[HSE06] trigonal Sn2NiF6 in No. 147, (10-10)-oriented surface, 5.1 Å film: average nearest-neighbor distance = 2.040 angstrom, distance between the top and bottom atomic planes of the slab = 3.320 angstrom, minimum atomic pair distance r_min = 1.968 angstrom
[PBEsol] rhombohedral Cd6S5O in No. 146: average volume per atom = 23 Å³ per atom
[MACE-MPA-0 (machine-learned potential)] rhombohedral In4Al3As4Sb3 in No. 160, neutral vacancy on the As sublattice (site 1 of 4), 42-atom cell, from the pure elements: defect formation enthalpy ΔH_f = 1.6 eV
[PBEsol] rhombohedral BaCu3S3 in No. 148, neutral S on the Cu site, 28-atom cell, from the pure elements: defect formation enthalpy ΔH_f = 1.8 eV
[PBEsol] trigonal Cd4Hg2Se3Te3 in No. 156, neutral vacancy on the Cd sublattice (site 3 of 4), 36-atom cell: calculated energy gap between occupied and unoccupied states = 0.000 eV
[CHGNet 0.3.0 (machine-learned potential)] trigonal BaOsFeO6 in No. 149, (11-20)-oriented surface, 10.2 Å film: surface energy per unit area = 0.4 J m⁻²
[r2SCAN] MnCu3Te4 in P-43m, neutral O interstitial, 32-atom cell: maximum host-atom displacement = 0.107 angstrom
[SG4] monoclinic In2Ga6N7Sb in No. 6, substitutional C on the N site (site 5 of 7), 1 in 14: N(E) within ~0.4 eV of E_F = 0.088 states/eV per atom
[SevenNet-l3i5 (machine-learned potential)] LaPtGe3 in I4mm, (100) surface, 6.7 Å film: surface energy per unit area = 0.7 J m⁻²
[r2SCAN] cubic BaIr2 in No. 212, (001)-oriented surface, 6.7 Å film: surface energy per unit area = 1.4 J m⁻²
[r²SCAN+D3(BJ)] trigonal In6Ga2Se7S in No. 156, neutral S on the Ga site (next to 1 In and 3 S), 48-atom cell, from the pure elements: defect formation enthalpy ΔH_f = 1.8 eV
[PBEsol] CsCl-type KF, (110)-oriented surface, 11.2 Å film: surface energy per unit area = 0.3 J m⁻²
[OFR2] monoclinic Cd6S2SeTe3 in No. 8: average volume per atom = 30 Å³ per atom
[r²SCAN+D3(BJ)] monoclinic Mg3MoN4 in No. 12, (001)-oriented surface, 12.1 Å film: CBM depth below vacuum = 2.2 eV
[PBEsol+SOC] tetragonal TaRh in No. 129, (001)-oriented surface, 17.9 Å film: E_vac − E_F = 3.7 eV
[PBEsol] orthorhombic VPd2Ag in No. 65: average volume per atom = 15 Å³ per atom
[LDA] hexagonal NbNi3 in No. 194 (remark: doubtful: it includes the strain energy of another functional's geometry): ΔH_f = -0.3 eV/atom [measured: NbNi3 (δ): formation enthalpy = -130 kJ/mol]
[PET-MAD-S 1.6+D3(BJ) (machine-learned potential)] orthorhombic K2AgVS4 in No. 70, (010)-oriented surface, 16.1 Å film: surface energy per unit area = 0.4 J m⁻²
[PET-OMat-S (machine-learned potential)] tetragonal ZrFeGa5 in No. 123, neutral vacancy on the Ga sublattice (12-fold site), 28-atom cell, from the pure elements: defect formation enthalpy ΔH_f = 0.9 eV
[r2SCAN] Cd2Zn4S3Se3 in Cm: average volume per atom = 23 Å³ per atom
[PBEsol] rhombohedral MgCdSeTe in No. 160, (11-20)-oriented surface, 4.4 Å film: E_vac − E_VBM = 5.8 eV
[HSEsol] Ru2NiAg in Cmmm, In substituting for Ag, 1 in 9: N(E) within ~0.4 eV of E_F = 0.797 states/eV per atom
[r²SCAN+D3(BJ)-ATM] CaPdCd in Pnma: ΔH_f = -0.6 eV/atom
[LDA] tetragonal Y5Cu4Al in No. 123 (remark: doubtful: it includes the strain energy of another functional's geometry): ΔH_f = -0.3 eV/atom
[r²SCAN+D3(BJ)] cubic NH4At in No. 215, (110)-oriented surface, 6.2 Å film: surface energy per unit area = 0.2 J m⁻²
[r2SCAN] TiCo8 in I4/mmm, neutral Co vacancy (next to 11 Co and 1 Ti), 27-atom cell (remark: doubtful): N(E) within ~0.4 eV of E_F = 0.772 states/eV per atom, electron spin polarization in an energy window around E_F = -62.47 %, total magnetic moment per cell = 35.87 μ_B, maximum spin magnetic moment on a single atom = 1.862 μ_B
[HSE06] tetragonal Zn3Ga2Ge3N8 in No. 81, substitutional C on the N site (next to 1 Ga, 2 Ge and 1 Zn), 1 in 16: calculated largest spacing between adjacent energy levels near the Fermi level = 1.518 eV, calculated energy gap between occupied and unoccupied states = 0.544 eV, total magnetic moment per cell = 1 μ_B, maximum spin magnetic moment on a single atom = 0.388 μ_B
[HSE06] orthorhombic BaSrCa2Sn2 in No. 31: average volume per atom = 37 Å³ per atom
[HSE12s+SOC] orthorhombic TaNb2Mo3 in No. 51, (100)-oriented surface, 9.1 Å film (remark: doubtful: it includes the strain energy of another functional's geometry): surface energy per unit area = 2.8 J m⁻²
[r2SCAN] LaYAu4 in P4/mmm, (101) surface, 10.4 Å film: E_vac − E_F = 4.3 eV
[HSE03] tetragonal CaRuBN in No. 129, substitutional P on the N site, 1 in 8: N(E) within ~0.4 eV of E_F = 0.281 states/eV per atom
[r²SCAN+D3(BJ)-ATM] tetragonal TiAu3Zn2 in No. 123, (110)-oriented surface, 4.3 Å film: surface energy per unit area = 1.3 J m⁻²